Simulation summary

- antifluorite dirhodium phosphide, r2SCAN-relaxed structure: r²SCAN Sharvin conductance per unit area through the (001) plane 0.800 ×10¹⁵ S/m², Sharvin conductance per unit area through the (110) plane 0.770 ×10¹⁵ S/m², Sharvin conductance per unit area through the (111) plane 0.782 ×10¹⁵ S/m²
- O vacancy near the interface between monoclinic HfO2(001) and amorphous SiO2, HfO2 on top, m-HfO2, 3.4 Å from interface 1, 3×Hf coordination: HSE06 (remark: one site in one model; a metastable level; a nearby site is lower; a lower state of another sort isn't counted; this method missed its lab check) optical level for charge +1 to 0, above the valence-band maximum of monoclinic HfO2 5.17 eV, reorganisation energy released in charge state 0 after vertical charge transition from +1 1.10 eV, optical level for charge 0 to +1, above the valence-band maximum of monoclinic HfO2 2.88 eV, reorganisation energy released in charge state +1 after vertical charge transition from 0 1.19 eV, mass-weighted displacement ΔQ between charge states +1 and 0 3.9 amu^½ Å
- a 3-atom Ir cluster on bare NiAl(110), lowest form found, unreacted with the surface: r2SCAN+rVV10 (remark: this method missed its lab check) cluster binding energy per atom vs. separated adatoms on the surface (positive = bound) 0.46 eV, energy required to detach a single atom from the cluster onto the bare surface as an isolated adatom 0.95 eV, per-atom energy with the bulk metal as zero 1.42 eV, Eb/n relative to isolated gas-phase atoms (positive = bound) 6.16 eV
- non-crystalline In–Ga–Zn oxide with [In]:[Ga]:[Zn] = 1:3:6, O atom (bonded to 1 Ga and 3 Zn at 1.84 to 2.13 Å), melt-quench model no. 1, without defects: HSE06 on r2SCAN geometries (remark: such values missed their lab check; a learned potential made the glass) ¹⁷O NMR quadrupolar coupling parameter C_Q 2.79 MHz
- hexagonal Y-Mg-Ga compound YMgGa (P-62m), r2SCAN-relaxed structure: r2SCAN + spin-orbit coupling + Boltzmann transport with a constant relaxation time (remark: the same calculation in r2SCAN missed its lab check on Hall coefficients for a constant mean free path; the mean Hall coefficient's sign depends on the scattering that is assumed; so anisotropic that a polycrystal's value can lie far from the mean) ordinary RH (B ∥ a, B → 0, 295 K) -34.4 ×10⁻¹⁰ m³/C, initial slope dρ_H/dB of the ordinary Hall resistivity at 295 K for B ∥ c (negative if electron-like) 228 ×10⁻¹⁰ m³/C, ordinary Hall coefficient R0 in the weak-field limit at 295 K, averaged over directions (negative for electron-like carriers) 53.0 ×10⁻¹⁰ m³/C
- zinc-blende gallium monoarsenide (F-43m), O substitutional on As, charge 0, spin 1/2, about C3v symmetry, nucleus: Ga with 4 As at 2.45 to 2.46 Å, 4.05 Å from the atom with the most spin, mean of 3 alike: DD-PBE0 on HSE06 geometries (remark: this charge is never the stable one; the isotropic part lacks core polarization) ⁶⁹Ga isotropic hyperfine coupling 120 MHz, ⁶⁹Ga anisotropic hyperfine parameter b (A∥ = a + 2b) 5.15 MHz
- reaction Ru(CH3C(O)CC(CH3)O)(acac)2* → Ru(acac)2* + CH3C(O)CC(CH3)O* on Ru/Si-terminated CsCl-type RuSi(110), acac: acetylacetonate: harmonic transition-state theory on optB88-vdW//rev-vdW-DF2 (remark: the same calculation in rev-vdW-DF2 missed its lab check on barriers) log10 of the forward rate constant in s⁻¹ at 200 °C 8.3, log10 of the forward rate constant in s⁻¹ at 300 °C 9.1, log10 of the forward rate constant in s⁻¹ at 400 °C 9.7, log10 of the reverse rate constant in s⁻¹ at 300 °C, per site at unit coverages 6.4
- C in place of one N atom in the top plane of the N-terminated ε-TaN(10-11) surface: BEEF-vdW on rescaled rev-vdW-DF2 geometries (remark: the same calculation in rev-vdW-DF2 missed its lab check on pure metals; reference state: run without spin, though it may be magnetic) E_segr from a like site at 4.8 Å depth to this site (negative if exothermic) 0.95 eV
- the reaction CH3CH2C* → CH3CHC* + H* on Si-terminated ZrSi2(021) (axes c < a < b): r2SCAN+rVV10//rev-vdW-DF2 (remark: the same calculation in rev-vdW-DF2 missed its lab check) energy barrier for the surface reaction from the adsorbed initial state 0.91 eV
- 7-layer stack of BN in Ab Bc Ca Ab Bc Ca Ab stacking, stacking listed bottom to top, anions in uppercase: LDA (remark: not checked against measurements) VB edge position relative to E_vac on the upper side -5.246 eV, E_CBM w.r.t. the vacuum above the top surface -1.810 eV
- InGaZnO4 in the amorphous phase, O atom (neighbours Zn at 1.99 Å (which has 4 O), In at 2.01 Å (5 O), In at 2.18 Å (6 O); 3.32 Å from the defect) at an O vacancy (charge 0; the missing O was bonded to 1 In and 3 Zn; nearest metals Zn at 1.6 Å, In at 1.7 Å, Zn at 1.8 Å, Zn at 2.8 Å and Zn at 3.3 Å): r²SCAN (remark: such values missed their lab check; a learned potential made the glass; includes a lasting rearrangement of the glass) ¹⁷O NMR quadrupolar coupling parameter C_Q 3.58 MHz, asymmetry parameter of the nuclear quadrupole interaction 0.67
- hydrogen interstitial (H_i) in amorphous Ga-Zn oxide with Ga:Zn = 2:1, site mean: HSE06 (remark: a learned potential made the glass; not checked against measurements; leaves out levels buried in the valence band, so may be too shallow; some of its traps are shallow in r2SCAN, and may ionise in a larger cell) filled Kohn-Sham defect level relative to the conduction band minimum (charge -1, as a hydroxyl beside two trapped electrons) -1.70 eV